Simulation summary

Task: estimate the r²SCAN+U result for johannsenite (CaMnSi2O6).
Answer: ΔEf -3.0 eV per atom
As measured, it has a formation enthalpy of -2947.2 kJ/mol, or -3.0546 eV/atom (clinopyroxene, 298 K).

Q: What does r²SCAN+rVV10 give for tetragonal V3S2 (space group I4/mmm, #139)?
A: The ΔEf is -0.9 eV per atom.

Task: estimate the r²SCAN+rVV10 result for monoclinic Al2Se5 (space group C2/m, #12).
Answer: ΔEf -0.7 eV per atom

Task: estimate the r²SCAN+U result for triclinic BaCo(CO3)2 (space group P-1, #2).
Answer: ΔEf -2.0 eV per atom